Calculated properties

Q: What does PBEsol give for FeV intermetallic (space group Pm-3m, cubic) (biaxially strained by -3% in the (001) plane) (remark: without LO-TO splitting)?
A: The ω_max(Γ) is 222 cm⁻¹.

Task: estimate the r2SCAN result for Ga2Al2AsSb3 (space group P3m1, trigonal) (biaxially strained by +2% in the (11-20) plane) (remark: without LO-TO splitting).
Answer: ω_max(Γ) 320 cm⁻¹

Q: What does PBEsol give for RbSrCO3F (space group P-6m2, hexagonal) (remark: without LO-TO splitting)?
A: The ω_max(Γ) is 1433 cm⁻¹.

Task: estimate the PET-OMat-S (machine-learned potential) result for the titanium oxide Ti6O (space group P-31m, trigonal) (+3.6% strain along the [0001] axis, no transverse cell relaxation) (remark: without LO-TO splitting).
Answer: ω_max(Γ) 460 cm⁻¹